Calculated properties

A sheet of VS2 (on the lattice of MoS2) was studied in DFT (PBE), where its largest on-site spin moment equals 0.881 μB.